First-principles data

Within r2SCAN, orthorhombic Ca2AgAu (Pmc21) is found to have an imaginary dielectric function ε2 (interband only) at 0.5 eV of 56, an imaginary dielectric function ε2 (interband only) at 0.75 eV of 47, an imaginary dielectric function ε2 (interband only) at 1 eV of 37, an imaginary dielectric function ε2 (interband only) at 1.25 eV of 22, an imaginary dielectric function ε2 (interband only) at 1.5 eV of 13 and an imaginary dielectric function ε2 (interband only) at 2 eV of 8.5.
FeNi12Zn3 (P4/mmm) was studied in r2SCAN, where its n(Fe 3d) per atom summed over filled states equals 6.6, its occupied Fe 3d band center relative to the Fermi level equals -3.54 eV, its n(Ni 3d) per atom summed over filled states equals 8.9, its occupied Ni 3d band center relative to the Fermi level equals -1.99 eV, its n(Zn 3d) per atom summed over filled states equals 10 and its occupied Zn 3d band center relative to the Fermi level equals -7.27 eV.